With r²SCAN+rVV10 with HSE06 band edges, we obtain for a film of PrPt2(110) on LaAsTe(001) (remark: this method failed a lab check: a barrier's change between two metals on one substrate; 4f levels left out) an electron barrier of -0.0294 eV and a hole barrier of 0.484 eV.
With r²SCAN+rVV10 with HSE06 band edges, we obtain for the ilmenite-type ZnTiO3(10−14)–Ir(111) interface an electron barrier of 1.79 eV.
Calculations on the SiGe(001)/LaSi interface with r²SCAN with HSE06 band edges (remark: this method failed a lab check: a barrier's change between two nitrides or other such compounds on Si or Ge) yield an electron barrier of 0.436 eV and a hole barrier of 0.598 eV.
Calculations on a film of LaRh(010) on CaMg2Bi2(0001) with r²SCAN+rVV10 with HSE06 band edges (remark: this method failed a lab check: a barrier's change between two metals on one substrate) yield an electron barrier of 0.671 eV.
Calculations on a film of Rh(100) on GaSb(100) with r²SCAN+rVV10 with HSE06 band edges (remark: this method failed a lab check: a barrier's change between two metals on one substrate) yield an electron barrier of 0.702 eV and a hole barrier of -0.0881 eV.
Calculations on a film of SrMg(100) on CsF(100), lattice match 2 with r²SCAN+rVV10 with HSE06 band edges (remark: this method failed a lab check: a barrier's change between two metals on one substrate) yield an electron barrier of 0.680 eV and a hole barrier of 6.67 eV.
With r²SCAN+rVV10 with HSE06 band edges, we obtain for the rutile-type MgF2(100)–Ta(110) interface an electron barrier of 2.62 eV.
Calculations on R-3c Ti2O3(0001) on F-43m ZnTe(111)B with r²SCAN+rVV10 with HSE06 band edges (remark: this method failed a lab check: a barrier's change between two metals on one substrate) yield an electron barrier of 0.579 eV and a hole barrier of 1.45 eV.
Calculations on P63/mmc WB2(0001) on Pna21 MgSiN2(120), fit 2 with r²SCAN+rVV10 with HSE06 band edges (remark: this method failed a lab check: a barrier's change between two metals on one substrate) yield an electron barrier of 2.79 eV and a hole barrier of 2.80 eV.
Calculations on the Al2O3(11−20) (corundum type)–Zn(0001) interface with r²SCAN+rVV10 with HSE06 band edges yield an electron barrier of 2.38 eV.
With r²SCAN+rVV10 with HSE06 band edges, we obtain for Pm-3m NdHg(100) on Pnma CaMnO3(010) (remark: this method failed a lab check: a barrier's change between two metals on one substrate; 4f levels left out) an electron barrier of -0.442 eV and a hole barrier of 2.35 eV.
Calculations on a film of NbTe2(20-1) on Ta2O5(100) with r²SCAN+rVV10 with HSE06 band edges (remark: this method failed a lab check: a barrier's change between two metals on one substrate) yield an electron barrier of 1.07 eV and a hole barrier of 3.62 eV.